First-principles data

According to B3LYP, AlB2-type terbium diboride has a formation energy of -0.5 eV/atom.